{"compound": "CaWO4", "space_group": "P2/c, #13", "method": "PBEsol", "elastic Debye temperature [K]": 332.0, "experiment": "CaWO4 (I41/a): Debye temperature 246.5 K (from elastic constants extrapolated to 0 K, counting 2 ions (Ca, WO4) per formula unit)"}